We ran SevenNet-0 (machine-learned potential) on WC-type molybdenum mononitride ((10-10) biaxial strain, ε = -3%) and found that its softest optical mode frequency at q = 0 (negative if unstable) is 282.2 cm^-1.